Zn4CdMgO6 (No. 143), neutral vacant oxygen site (next to 1 Cd, 1 Mg and 2 Zn), pure-element reservoirs, 36-atom supercell
functional: DFT (LDA)
remark: doubtful: it includes the strain energy of another functional's geometry
E_form: 4.03 eV

VSnGe (P3212)
functional: PBEsol+SOC
density of states within about 0.4 eV of the Fermi energy: 0.638 states/eV per atom
highest spin magnetic moment among all atomic sites: 0.311 μ_B
largest absolute orbital contribution to an atom's magnetic moment: 0.000 μ_B

Pt3Fe(100) slab (No. 139), film thickness 3.9 Å
functional: DFT (LDA)
remark: doubtful: it includes the strain energy of another functional's geometry
surface energy σ: 2.70 J/m^2

La6PSb5 (No. 12)
functional: DFT-r2SCAN
minimum distance between any two atoms: 3.126 Å

ZnInLaTe3 (No. 11)
functional: PET-MAD-S 1.6 (machine-learned potential)
formation energy from the elements: -0.98 eV per atom

La6Rh2CoPt (R3), neutral H interstitial, 30-atom cell, from the pure elements
functional: DFT-PBEsol
E_form: -0.70 eV

Cd2HgZnSe4 (Amm2)
functional: HISS
computed largest gap near EF: 1.415 eV
computed energy of the lowest unoccupied state relative to the highest occupied state: 1.415 eV

Rb2Zn2OS2 (C2/m), neutral Rb vacancy, 28-atom cell
functional: DFT-r2SCAN
largest host-atom relaxation distance: 0.244 Å

ReTl2Cl2Br4 (No. 12)
functional: optB88-vdW
remark: not the ground state; doubtful: it includes the strain energy of another functional's geometry
formation energy from the elements: -1.04 eV per atom

GaCr6As (No. 200), silicon at the gallium position, 1 in every 4 substituted
functional: DFT-r2SCAN
substitutional energy: -1.15 eV

MgBaO2(100) slab (No. 129), film thickness 7.8 Å
functional: HISS
computed bandgap: 4.34 eV

Ga2Au2Ba (No. 129), aluminum at the gallium position (4-fold site), 1 in every 16 substituted
functional: DFT-PBEsol
density of states within about 0.4 eV of the Fermi energy: 0.546 states/eV per atom

Sb8Se3 (C2/m), S substituting for Se (3-fold site), 1 in 9
functional: PET-OMat-S (machine-learned potential)
remark: doubtful: it includes the strain energy of another functional's geometry
substitutional energy: 0.17 eV

Hf3ZrSe4H8 (R3m)
functional: PET-OMAD-S (machine-learned potential)
formation energy from the elements: -0.84 eV per atom

Ba2FeWO6 (Fm-3m), Au substituting for Fe, 1 in 4
functional: DFT-PBEsol
substitutional energy: 4.28 eV

Hg2SnGeAs4 (I-4), neutral Hg-on-As antisite, 32-atom cell, from the pure elements
functional: DFT-HSE06
remark: doubtful: it includes the strain energy of another functional's geometry
E_form: 1.21 eV

tellurium(VI) oxide (No. 167), gallium at the tellurium position, 1 in every 8 substituted
functional: SCAN
M_tot per cell: 3 μ_B
highest spin magnetic moment among all atomic sites: 0.370 μ_B

SnGe4Si9 (No. 160), neutral silicon antisite on the germanium site (next to 1 Si and 3 Sn), 42-site supercell
functional: DFT-PBEsol
density of states within about 0.4 eV of the Fermi energy: 0.093 states/eV per atom

TaWSe2Te2 (P3m1)
functional: TM
density of states within about 0.4 eV of the Fermi energy: 0.415 states/eV per atom

Ga4NP3 (No. 8), sulfur at the phosphorus position (site 6 of 6), 1 in every 12 substituted
functional: vdW-DF3-opt2
computed largest gap near EF: 0.525 eV
computed energy of the lowest unoccupied state relative to the highest occupied state: 0.000 eV

Ni2Co, thin (001)-oriented layer, ~10 Å thick
functional: DFT-HSE06
remark: doubtful
spin polarisation near the Fermi level: -43.60 %

Al2In2N3Sb (No. 6)
functional: DFT-PBEsol
density of states within about 0.4 eV of the Fermi energy: 0.155 states/eV per atom

FeOsBaO6 (No. 149), neutral argon interstitial, 27-site supercell
functional: DFT-r2SCAN
remark: doubtful
spin polarisation near the Fermi level: -35.32 %

GaZn3Pd4Ba2 (No. 115), neutral zinc antisite on the palladium site (site 3 of 3), 30-site supercell
functional: DFT-HSE06
density of states within about 0.4 eV of the Fermi energy: 0.392 states/eV per atom

Pd5Rh (No. 123)
functional: OFR2
density of states within about 0.2 eV of the Fermi energy: 1.987 states/eV per atom

Zr2Y3CaN6 (No. 12)
functional: optB88-vdW
remark: doubtful: it includes the strain energy of another functional's geometry
formation energy from the elements: -2.15 eV per atom

GaLa2Te (No. 166)
functional: MACE-MPA-0 (machine-learned potential)
remark: without LO-TO splitting
top zone-centre optical mode: 122 cm⁻¹

Sr3Lu4O9 (R3), neutral Lu vacancy (site 4 of 4), 32-atom cell, from the pure elements
functional: MACE-MPA-0 (machine-learned potential)
E_form: 11.68 eV

Ti2In5 (P4/mbm), Cd substituting for In (site 2 of 2), 1 in 20
functional: optPBE-vdW
density of states within about 0.4 eV of the Fermi energy: 0.742 states/eV per atom

AgPt3 (No. 187)
functional: rev-vdW-DF2
density of states within about 0.4 eV of the Fermi energy: 1.141 states/eV per atom

Co2Cr(010) slab (No. 63), film thickness 19.1 Å
functional: MACE-MPA-0 (machine-learned potential)
surface energy σ: 2.69 J/m^2

CuPd2Sc (No. 123), zinc at the palladium position, 1 in every 16 substituted
functional: DFT-r2SCAN
substitutional energy: 1.97 eV